Computed values

a shorted capacitor of polar (Pca21) Hf0.5Zr0.5O2 (001) between Mo(110) electrodes, 8 cation planes thick, ordered alloy, bcc Mo strained to fit the film, abrupt single-domain model, polarization counted from cubic fluorite, with V in place of all the outermost cations and 1/2 O added for each outermost cation at its top interface, polarized toward the top interface, planes counted from the interface that the polarization points away from; r²SCAN+rVV10 (remark: not checked against measurements); cation–anion polar displacement along the film normal in cation plane 8 0.22 Å